Simulation summary

1. β-Si3N4(10-10) with 4.5 NH2 and 4.5 NH per nm², after Br-for-NH2 exchange at 0.8 per nm², 1.32 nm² cell: rev-vdW-DF2//r2SCAN+rVV10 vacuum level offset between the modified and unmodified surfaces (modified minus unmodified), referenced to the bulk-like region of the slab 0.38 eV
2. amorphous SiBCN with 8% H (modelled as Si28B24N54C8H10), reaction B-C + CH3OH → B-OCH3 + H-C of one molecule with one B-C bond, at one 1.6 Å bond picked as typical, with the attacked B bonded to 2 N and 1 C, and the leaving C to 4 B at angles of 108°, 118° and 119° to the bond: PBE0-D3(BJ) on r2SCAN+rVV10 geometries (remark: not checked against measurements; the glass is a bond-switching model; this glass's gap and easiest reactions may be those of defects) initial-state energy (molecule next to the bond) referenced to the free gas and the bare glass -0.83 eV
3. monoclinic HfO2 [P21/c, no. 14], H at an interstitial site paired with a substitutional In impurity at the Hf site, charge -1, spin 1/2, about C1 symmetry, nucleus: O with 4 Hf at 2.12 to 2.28 Å, 2.14 Å from the atom with the most spin: DD-PBE0 on HSE06 geometries (remark: this charge is never the stable one) isotropic part of the ¹⁷O hyperfine tensor -2.84 MHz, ¹⁷O anisotropic hfi parameter (A∥ − a)/2 -6.96 MHz, atomic spin population (Voronoi partitioning) 0.087 electrons
4. a single Ag adatom at a B step (with a triangular microfacet) of Os(0001): transition-state theory on PBEsol with r2SCAN+rVV10's prefactor (remark: the same calculation in r2SCAN+rVV10 missed its lab check on barriers) rate constant k(25 °C) per path for descent of the step by hopping 36000 s⁻¹, rate constant k(100 °C) per path for descent of the step by hopping 1.2e+06 s⁻¹, rate constant k(250 °C) per path for descent of the step by hopping 6e+07 s⁻¹, rate constant k(400 °C) per path for descent of the step by hopping 5.4e+08 s⁻¹
5. reaction Ir(CH2CHCHCH2)(Cp)* + H* → Ir(CH2CHCHCH2)* + CpH* on Ir(100): r2SCAN+rVV10//rev-vdW-DF2 (remark: this method puts whole depositions too far uphill) ΔE_r (each adsorbed species calculated separately) -3.86 eV
6. amorphous LaAlO3, reaction Al-O + HCl → Al-Cl + H-O of one molecule with one Al-O bond, at one 1.74 Å bond picked for a low transition state and for a low product, with the attacked Al bonded to 4 O, and the leaving O to 2 Al and 1 La at angles of 121° and 143° to the bond: PBE0-D3(BJ) on r2SCAN+rVV10 geometries (remark: a learned potential made the glass; the molecule splits at another bond first; the attacked bond doesn't fully break) computed HOMO–LUMO gap of the product cell at Γ 6.13 eV
7. C on O's site near the interface of amorphous Al2O3 on amorphous InGaZn4O7, 1.9 Å into the amorphous InGaZn4O7 from interface 1: HSE (remark: one site in one model; shallow levels aren't counted; includes a wider rearrangement of the stack) q(E_F = E_VBM), a-InGaZn4O7 6 e, most stable charge state when E_F lies at the CBM of a-InGaZn4O7 -2 e
8. Ru [P63/mmc, no. 194], Al-F pair (Al on Ru's site and F off-centre on a vacant Ru site), 96-site supercell, 3.60 Å apart, on lattice sites 4.27 Å apart, sharing 3 host neighbours, F beside 3 Ru: r²SCAN (remark: this method missed its lab check on indium's pairs in Cu and Ag; may include binding to the vacancy beside F; the interaction reaches far, so further shells and periodic images may matter) binding energy E_b (positive values indicate an attractive interaction) -0.098 eV
9. isolated Ti adatom at the A-type step (square microfacet) of Pt(111): transition-state theory on r2SCAN+rVV10 with PBEsol's prefactor (remark: this method missed its lab check on barriers; the slab's magnetism may be an artefact) hop frequency per pathway along the bottom of the step at 25 °C 0.040 s⁻¹, hop frequency per pathway along the bottom of the step at 100 °C 28 s⁻¹, hop frequency per pathway along the bottom of the step at 250 °C 49000 s⁻¹, hop frequency per pathway along the bottom of the step at 400 °C 3.1e+06 s⁻¹
10. Al(CH3)3Cl* + Rh(CO)2* → Al(CH3)2Cl* + Rh(CH3)(CO)2* on Rh(100): rev-vdW-DF2 (remark: this method puts whole depositions too far uphill) ΔE_r (each adsorbed species calculated separately) -1.23 eV
11. amorphous In-Ga-Zn oxide (In:Ga:Zn = 1:4:1), O atom (bonded to 2 Ga and 1 Zn at 1.82 to 1.98 Å) (the lower in coupling of 2 such), defect-free, quenched sample 3: r2SCAN with semicore states (remark: such values missed their lab check; a learned potential made the glass) C_Q(¹⁷O) 5.40 MHz
12. SiO2 (amorphous, 4.1 surface F per nm²), surface Si atom (bonded to 4 O, and to N of the adsorbate; 1.2 Å below the adsorbate-free surface's top heavy atom) beside intact adsorbed Hf(NEtMe)4, coverage 0.69 per nm²: HSE06 ΔSCF on r2SCAN+rVV10 geometries (remark: its lab check passed, but had no case like this; one small patch, and a learned potential made the glass; the surface is metastable, as it has a lower form) Si 2p3/2 BE (vs. E_vac of the adsorbate-free surface, one-point calibration to experiment) 109.13 eV, silicon 2p3/2 core-electron binding energy shift (ΔCEBE) from the same level in the substrate -0.44 eV
13. the transition state of the gas-phase oxidative addition RuCl2(CO)2 + CH4 → RuH(CH3)Cl2(CO)2, singlet path, step 2 of 2: ωB97X-D3(BJ) scissile C–H bond distance 2.45 Å, C-H MBO (bond broken on reaction) 0.00, d(Ru–C) for the bond formed by the reaction 2.07 Å, Mayer bond order (MBO) of the Ru–C bond created during the reaction 1.07, d(Ru–H) for the bond formed by the reaction 1.57 Å, Mayer bond order (MBO) of the Ru–H bond created during the reaction 0.69
14. ordered Hf0.5Zr0.5O2 [Pc, no. 7], H at an interstitial site paired with a substitutional C impurity at the O site, on the O site with 2 Hf + 2 Zr neighbours at a mean 2.19 Å, net spin 1 μB at charge -2 and 0 μB at charge -3, in a metastable form at charge -2: r²SCAN (remark: one charge is never the lowest (negative U); the host also self-traps holes; such values missed their lab check) emission linewidth at 0 K for hole capture by the -3 charge state 0.47 eV
15. a-In-Zn-O (cation ratio In:Zn = 2:1), Zn atom (bonded to 4 O at 1.94 to 2.03 Å), defect-free, quenched sample 8: LAK on r2SCAN geometries (remark: such values missed their lab check; a learned potential made the glass) zinc-67 quadrupolar coupling C_Q -21.9 MHz
16. amorphous phase of In-Ga-Zn-O with 1:1:2 cation stoichiometry, O atom (bonded to 2 In and 1 Ga at 1.87 to 2.16 Å), defect-free, quenched sample 8: r2SCAN with semicore states (remark: such values missed their lab check; a learned potential made the glass) C_Q(¹⁷O) 5.16 MHz
17. Ta5N6 (tantalum nitride) [P63/mcm, no. 193], substitutional Ir impurity at the N site: r²SCAN (remark: not checked against measurements; the ideal crystal is unstable in this method) E_sol(Ir) vs. bulk Ir and N2 4.54 eV
18. amorphous In-Ga-Zn oxide (In:Ga:Zn = 1:1:4), O atom (bonded to 1 Ga and 3 Zn at 1.93 to 2.07 Å), defect-free, quenched sample 6: r2SCAN with semicore states (remark: such values missed their lab check; a learned potential made the glass) C_Q(¹⁷O) 1.68 MHz
19. InGaZnO4 in a low-density amorphous state at 5.53 g/cm³, O atom (bonded to 2 Ga and 1 Zn; 3.31 Å from the defect) at an O vacancy holding one H (charge -1; as H on metal; the missing O was bonded to 1 Ga and 2 Zn; nearest metals Zn at 1.2 Å, Zn at 1.8 Å, Ga at 1.9 Å, Zn at 3.3 Å and Ga at 3.8 Å): r²SCAN (remark: not checked against measurements; a learned potential made the glass; it may ionize in a larger cell; metals trap two of the electrons, and in HSE06 such forms are almost never as stable as charge +1; without the cell's charged background, about 0.2 eV higher per unit of positive charge; with the core hole its sign may differ) initial-state O 1s binding energy relative to the average for oxygen in the defect-free film -0.42 eV, O 1s binding energy shift in the initial-state approximation, relative to the same atom without the defect -0.16 eV
20. β-ZrF4(100) with one added ZrF4 unit, reaction Zr* + F* + CH3COOH(g) → Zr(CH3COO)* + HF(g) at the added Zr atom (originally bonded to 6 F), 1.54 nm² cell: ωB97M-V//r2SCAN+rVV10 (remark: not checked against measurements) reaction energy of the ligand's uptake -0.67 eV
21. pristine β-Ga2O3(010), surface Ga atom (bonded to 2 O, and to 2 F of the adsorbate; 0.2 Å below the adsorbate-free surface's top heavy atom) beside reacted NF3 (split into NO (with O from the slab, with no bond to the surface) and 3 × F (on Ga)), coverage 0.73 per nm²: r2SCAN+rVV10 (remark: the surface is metastable, as it has a lower form; other products may be lower) shortest Ga–O bond 1.79 Å, largest bond length d(Ga–O) 1.81 Å, shortest Ga–F_ads bond distance 1.85 Å, longest Ga–F bond length to the adsorbate 1.89 Å
22. GaN(10-10) with 1 ML of NH2 on Ga and 1 ML of H on N (1 ML = one per top-layer atom of that element), Hf atom (bonded to 4 Cl, and to 2 N of the surface) of intact adsorbed HfCl4, coverage 1.01 per nm²: r2SCAN ΔSCF on r2SCAN+rVV10 geometries (remark: its lab check passed, but had no case like this; its calibration, in a metal, may not carry over; less sure for a transition metal in a compound) Hf 4f7/2 BE (vs. E_vac of the adsorbate-free surface, one-point calibration to experiment) 21.11 eV
23. the aqueous oxidation of the Ga-P bond of Ga(OH)2(H2O)-PH2 (a cluster model of GaP) by H2O2, no further explicit waters, etchant at 1 mol/L, multistep oxidation: B3LYP-D4/C-PCM (remark: this method missed its lab check; B3LYP-D4 and ωB97M-V disagree, so the saddle may be misplaced; the metal has fewer neighbors than in many solids, so may react far more easily than its film; the metal may hold too few waters; ωB97M-V's barriers on metals are below measured ones) Gibbs free energy increase at 25 °C between the two points that define the ωB97M-V barrier 65.0 kJ mol⁻¹
24. OSG network (SiCOH) of composition Si32C16O48H32 whose bridging units are 25% CH2, reaction Si-C + HBr → Si-Br + H-C of one molecule with one Si-C bond, at one 1.85 Å bond picked as typical, with the attacked Si bonded to 2 O and 2 C, and the leaving C to 2 H and 2 Si at angles of 110°, 110° and 111° to the bond: rev-vdW-DF2 on r2SCAN+rVV10 geometries (remark: barely checked against measurements; the glass is a bond-switching model; probably about 0.2 eV too low, to judge by coupled cluster on molecules) transition-state energy relative to the gas-phase molecule and pristine glass 1.43 eV, E_act with respect to the molecule's most favorable state next to the bond 1.96 eV
25. m-ZrO2 (-111) slab in vacuum (P21/c, 6 cation layers), with 2 H2O taken up on each face, doped with 2 Y for Zr and 1 O vacancy per 44 Å² cell, dopants in the second cation layer: r2SCAN+rVV10 (remark: not checked against measurements; sensitive to the arrangement of H; the k-mesh can miss a band edge) ionisation energy I for the face near the dopant sites 6.22 eV, ionization energy at the surface far from the dopants 6.61 eV, EA (surface nearest the dopants) 1.96 eV, χ (surface far from the dopants) 2.35 eV, computed band gap (counting any surface states) 4.26 eV
26. 4H-SiC(0001), with one OH on each top Si atom, ordered monolayer of the aminosilane C10H16F9NSi (O-H* + R-SiMe2(NMe2) → O-SiMe2R* + HNMe2, R = 1H,1H,2H,2H-perfluorohexyl), 3.05 molecules per nm², 1 per cell: rev-vdW-DF2 (remark: on the hexagonally stacked one of this polytype's two terraces) number of gauche defects in the tails 0 per cell, mean number of surface anchoring bonds 1 per molecule, bond length between the molecule's anchoring Si atom and the substrate O 1.68 Å
27. sapphire (Al2O3), substitutional In impurity at the Al site, net spin 0 μB at charge 0 and 1 μB at charge -1: HSE (remark: one charge is never the lowest (negative U)) mass-weighted structural difference ΔQ = (Σ m_i ΔR_i²)^½ between charge states 0 and -1 2.66 amu^½ Å, maximum ionic displacement between the 0 and -1 charge states 0.20 Å
28. amorphous phase of In-Ga-Zn-O with 1:3:6 cation stoichiometry, Zn atom (bonded to 4 O at 1.95 to 2.06 Å), defect-free, quenched sample 8: LAK on r2SCAN geometries (remark: such values missed their lab check; a learned potential made the glass) zinc-67 quadrupolar coupling C_Q 8.7 MHz
29. wurtzite ZnO [P63mc, no. 186], substitutional Nb impurity at the Zn site, in its lowest form at each charge: HSE (remark: not checked against measurements) trace of the relaxation volume tensor for q = +3, E_F at the VBM 19.1 Å3, relaxation volume in charge state +3 with the Fermi level at the conduction band minimum 26.9 Å3, dE_f/dε_∥ ((001) biaxial strain, tension positive, charge state +3, E_F = E_VBM) -271 meV/%, first derivative of the defect formation energy with respect to tensile strain, [100] uniaxial stress, q = +3, Fermi level pinned at the top of the valence band -76 meV/%
30. diamond C(111):H surface (one H per top-layer C), band of the antisymmetric C-H stretch of CH3 bonded to N (the higher in wavenumber of 2 such; 3 modes per cell) at the reacting site after the step C-H* + Hf(NMe2)4 → C-Hf(NMe2)3* + HNMe2, 0.9 nm² cell: GGA-PBEsol (remark: not checked against measurements; the product may have lower forms; rough, from few k-points) integrated IR absorption intensity per cell, summed over both in-plane polarisations 50 km/mol
31. ordered Ga0.125Al0.875N [Cm, no. 8], substitutional Pd impurity at the Ga site, an ordered alloy: DD-RSH-CAM q_max (stable charge states) 2 e, lowest value of q among the stable charge states -3 e
32. fluorinated bixbyite In2O3(111) (3.4 bridging F nm⁻²), recoil ejection of O from the surface, kick 50° from the outward normal at a random open azimuth to the O atom, which has 3 O-In bonds to the surface and lies 0.63 Å below the highest atom, 1.78 nm² cell at 0 K: PBEsol on r2SCAN geometries (remark: not checked against measurements) vertical dissociation energy for removing a neutral oxygen atom at fixed geometry 6.35 eV